## substitutional Sn on Si site 3 (2 Ti and 3 Si neighbors) in layer 2 of the a-Ti<sub>0.50</sub>Si<sub>0.50</sub>/Si interface (sample 23)
PET-MAD (a learned potential, unrelaxed) results
segregation energy E<sub>seg</sub> from the bulk: -0.0873 eV

## Te migration along the O–Si⁴⁺–O path in a-SiO<sub>2</sub> containing an oxygen vacancy under +1.0% strain (around site 105, Si–O–Si angles 144° and 167°)
PET-MAD (a learned potential) results
formation energy with respect to the atom in crystalline silicon: 2.35 eV
energy change ΔE of the diffusion jump: -0.844 eV

## the insertion of AlCl into ClH2Si-Cl
CCSD(T) (Psi4, jul-cc-pV(D+d)Z) results
insertion barrier height: 89.58 kJ mol⁻¹
ΔE<sub>rxn</sub>: -107.32 kJ mol⁻¹

## Ge hopping along C(for Si²⁺)-O-Si²⁺ at a Si(001)/SiO2 interface, model A (across 7: Si-O-Si 138°) at -6.0% strain
HSE06 (VASP, on relaxed structures, arrangements: 3) results
formation energy with respect to the atom in crystalline silicon: 1.49 eV
energy change ΔE of the diffusion jump: 1.56 eV

## P for Ge in plane 2 (site 3, with 1 Ge and 3 Si as neighbours) at a contact of amorphous Ti0.33(Si,Ge)0.67 on Si0.5Ge0.5, sample 3
r²SCAN results
change in volume relative to the undoped structure: -4.93 Å3
residual energy after dopant removal: 0.00066 eV
unsigned residual change in volume following dopant removal: 0.29 Å3

## oxygen adsorbed on a single atomic layer of titanium on iridium (111) subjected to +0.8% strain
PET-MAD (a learned potential) results
E<sub>ads</sub>(O) at 1/4 ML: -6.56 eV
differential E<sub>ad</sub> of O (θ from 1/4 to 1/2 ML): -6.52 eV
adsorption energy of oxygen on increasing the coverage from 1/2 to 1 ML: -5.77 eV
vertical vibrational frequency of oxygen at a coverage of 1/4 monolayer: 517 cm⁻¹

## a Σ13(134) grain boundary in Mo with O in hole 1
r2SCAN (our DFT code, relaxing) results
segregation energy per defect: -2.33 eV
grain boundary expansion: 0.412 angstrom
area-specific resistance (ASR): 1.115 fΩ m²

## the insertion of AlF into H3Si-F
ωB97M-V (Psi4, def2-TZVPD) results
precursor complex binding energy: 14.31 kJ mol⁻¹
ΔE<sub>rxn</sub>: -98.59 kJ mol⁻¹

## a-Ti<sub>0.33</sub>Si<sub>0.67</sub>/Si interface model 1 with Ga_Si in plane 3 (site 1, 4 Si in the first shell)
r2SCAN (VASP, relaxed) results
segregation energy E<sub>seg</sub> from the bulk: -0.38 eV
change in electron Schottky barrier height: 0.413 eV
change in volume relative to the undoped structure: 0.741 Å3

## S-doped Cu Σ27(115) grain boundary (interstitial site 1 + open substitutional site, 2× cell)
PET-MAD (a learned potential) results
segregation energy per defect: -0.536 eV
GB energy: 0.26 J/m²
grain boundary expansion: 1.37 angstrom

## Si hop via the Si³⁺-O-Hf bridge with Hf on the Si⁴⁺ site in Si(110)/SiO<sub>2</sub> interface model A (across 1, ∠Si-O-Si = 125°) at a strain of -0.1%
PET-MAD (a learned potential) results
formation energy with respect to the atom in crystalline silicon: 3.34 eV
energy change ΔE of the diffusion jump: 0.740 eV

## chemisorbed oxygen on Co(0001) dosed at 300 K with 10 L of O<sub>2</sub>
r2SCAN (VASP) results
adsorption energy E<sub>ads</sub> of the final O adatoms: -2.75 eV
⟨E<sub>ads</sub>(O)⟩: -2.77 eV

## Al for Si in the film (site 7, with 7 Ti and 1 Si as neighbours) at a contact of amorphous Ti0.50Si0.50 on Si, sample 15
PET-MAD (a learned potential, unrelaxed) results
segregation energy E<sub>seg</sub> from the bulk: -0.321 eV

## (10-13) grain boundary in Ru (structure 2) with a vacancy at the tight site in a 2-fold supercell
LDA (CP2K, unrelaxed, minimal basis) results
area-specific resistance (ASR): 0.4837 fΩ m²

## Σ5(210) grain boundary in rhodium with hydrogen segregated to interstitial site 1
PET-MAD (a learned potential) results
segregation energy per defect: -0.278 eV
GB energy: 1.09 J/m²
grain boundary expansion: 0.442 angstrom

## a-Ni<sub>0.50</sub>Si<sub>0.50</sub>/Si interface model 4 with Al_Si in plane 2 (site 3, 4 Si in the first shell)
r2SCAN (VASP, relaxed) results
segregation energy E<sub>seg</sub> from the bulk: -0.169 eV
change in electron Schottky barrier height: 0.191 eV
change in volume relative to the undoped structure: 0.935 Å3

## the insertion of P(NH2) into H3Si-SiH3
OrbMol (a learned potential, on PBE0 structures) results
insertion barrier height: 13.31 kJ mol⁻¹
ΔE<sub>rxn</sub>: -215.64 kJ mol⁻¹
S–T gap of the attacking species: 3.10 kJ mol⁻¹

## Ga_Ge substitutional defect with 3 Ti, 2 Ge and 1 Si nearest neighbors at site 4 in plane 1 of Si<sub>0.5</sub>Ge<sub>0.5</sub>/a-Ti<sub>0.50</sub>(Si,Ge)0.50 interface sample 9
HSE06+SOC results
segregation energy E<sub>seg</sub> from the bulk: -0.776 eV
change in electron Schottky barrier height: 0.161 eV

## O hopping along Si⁰-Si¹⁺-O at a Si(001)/SiO2 interface, model A (entry 16: Si-Si 2.34 Å, Si-O-Si 139°)
HSE results
formation energy with respect to the atom in crystalline silicon: -0.373 eV
energy change ΔE of the diffusion jump: 4.46 eV

## substitutional In on Si site 4 (1 Ti and 4 Si neighbors) in layer 3 of the a-Ti<sub>0.50</sub>Si<sub>0.50</sub>/Si interface (sample 9)
HSE06+SOC results
segregation energy E<sub>seg</sub> from the bulk: -1.79 eV
change in electron Schottky barrier height: 0.374 eV

## oxygen on Zr(0001) at +2% strain
HSE06 (VASP) results
E<sub>ads</sub>(O) at 1/4 ML: -6.32 eV
differential E<sub>ad</sub> of O (θ from 1/4 to 1/2 ML): -6.16 eV
adsorption energy of oxygen on increasing the coverage from 1/2 to 1 ML: -5.50 eV
ΔΦ at 1/4 ML: -0.23 eV

## B_Si point defect in layer 2 of Si<sub>0.5</sub>Ge<sub>0.5</sub>/a-Ti<sub>0.50</sub>(Si,Ge)0.50 interface sample 6 (site 3, coordination environment: 1 Ti, 2 Ge, 2 Si)
PET-MAD (a learned potential, unrelaxed) results
segregation energy E<sub>seg</sub> from the bulk: 0.0279 eV

## a-Co<sub>0.50</sub>Si<sub>0.50</sub>/Si interface model 2 with P_Si in plane 3 (site 3, 4 Si in the first shell)
a tunnelling model on HSE06+SOC results
log base 10 of the area-specific contact resistance in Ω cm²: -9.31

## O-Si(IV)-O hopping route for rubidium at the Si(111)/SiO<sub>2</sub> boundary strained to -2.4% (structure A, around site #7, 131° and 127° Si-O-Si angles)
PET-MAD (a learned potential) results
formation energy with respect to the atom in crystalline silicon: -6.46 eV
energy change ΔE of the diffusion jump: -0.0488 eV

## Cu Σ5(310) STGB
PET-MAD (a learned potential, grain ang: 18, relaxed ang: 12) results
grain boundary expansion: 0.282 angstrom

## Se for Si in plane 5 (site 1, with 4 Si as neighbours) at a contact of amorphous Ti0.50Si0.50 on Si, sample 23
a tunnelling model on r2SCAN (VASP, relaxed) results
log base 10 of the area-specific contact resistance in Ω cm²: -9.50

## S-doped Mo Σ19(116) grain boundary (dopants in interstitial positions 1 and 3)
r²SCAN results
segregation energy per defect: -2.99 eV
GB energy: -0.983 J/m²
grain boundary expansion: 0.839 angstrom
area-specific resistance (ASR): 1.214 fΩ m²

## Rh Σ3(111) grain boundary with S substituted at both the loose and tight sites (2× supercell)
PET-MAD (a learned potential) results
segregation energy per defect: -0.874 eV
GB energy: -2.19 J/m²
grain boundary expansion: 1.92 angstrom

## Sb for Si in plane 2 (site 2, with 4 Si as neighbours) at a contact of amorphous Ti0.50Si0.50 on Si, sample 10
r²SCAN results
change in volume relative to the undoped structure: 7.43 Å3
residual energy after dopant removal: 0.00071 eV
unsigned residual change in volume following dopant removal: 0.022 Å3

## O on the Ag(111)-supported Rh monolayer with an interlayer of Ir (slab strained by +2%)
BEEF-vdW (Quantum ESPRESSO) results
remark: may be unconverged
ΔΦ at 1/4 ML: 0.00 eV

## chemisorbed oxygen on Pt(111) dosed at 350 K with 1000 L of O<sub>2</sub>
kinetic Monte Carlo on the mean of r2SCAN and BEEF-vdW results
remark: a saddle wasn't confirmed
O* coverage: 0.088 ML

## O on the Pd(111)-supported Re monolayer with an interlayer of Os (slab strained by -2%)
r2SCAN (our DFT code) results
E<sub>ads</sub>(O) at 1/4 ML: -3.54 eV
differential E<sub>ad</sub> of O (θ from 1/4 to 1/2 ML): -3.56 eV
adsorption energy of oxygen on increasing the coverage from 1/2 to 1 ML: -3.26 eV
vertical vibrational frequency of oxygen at a coverage of 1/4 monolayer: 555 cm⁻¹